{"compound": "defect chalcopyrite CdGa2Te4", "space_group": "I-4", "system": "pair: Cd Ga", "method": "PET-MAD, in a cluster expansion on structures that the potential relaxed and DFT didn't", "order–disorder temperature T_OD from a cluster expansion (CE) of ML-potential energies [K]": 800, "complete disordering temperature (MLIP-based cluster expansion) [K]": 910, "cluster-expansion antisite content at 1000 K based on a machine-learning force field [%]": 64.7, "E_ord (MLIP-CE) [meV/atom]": 24}
{"compound": "BiSnLa", "space_group": "Cmcm, #63", "system": "pair: Bi Sn", "method": "PET-MAD, in a cluster expansion on structures that the potential relaxed and DFT didn't", "order–disorder temperature T_OD from a cluster expansion (CE) of ML-potential energies [K]": 280, "complete disordering temperature (MLIP-based cluster expansion) [K]": 3470, "cluster-expansion antisite content at 1000 K based on a machine-learning force field [%]": 35.5, "E_ord (MLIP-CE) [meV/atom]": 14}
{"compound": "HgAg2GeS4", "space_group": "Pc, #7", "system": "pair: Ag Hg", "method": "PET-MAD, in a cluster expansion on structures that the potential relaxed and DFT didn't", "order–disorder temperature T_OD from a cluster expansion (CE) of ML-potential energies [K]": 340, "complete disordering temperature (MLIP-based cluster expansion) [K]": 680, "cluster-expansion antisite content at 1000 K based on a machine-learning force field [%]": 62.7, "E_ord (MLIP-CE) [meV/atom]": 11}
{"compound": "Al5Cu2Y", "space_group": "Immm, #71", "system": "pair: Al Cu", "method": "PET-MAD, in a cluster expansion on structures that the potential relaxed and DFT didn't", "order–disorder temperature T_OD from a cluster expansion (CE) of ML-potential energies [K]": 3260, "cluster-expansion antisite content at 1000 K based on a machine-learning force field [%]": 0.2, "E_ord (MLIP-CE) [meV/atom]": 153}
{"compound": "ZrCaN2", "space_group": "R-3m, #166", "system": "pair: Ca Zr", "method": "PET-MAD, in a cluster expansion on structures that the potential relaxed and DFT didn't", "order–disorder temperature T_OD from a cluster expansion (CE) of ML-potential energies [K]": 2070, "complete disordering temperature (MLIP-based cluster expansion) [K]": 2160, "cluster-expansion antisite content at 1000 K based on a machine-learning force field [%]": 0.2, "E_ord (MLIP-CE) [meV/atom]": 65}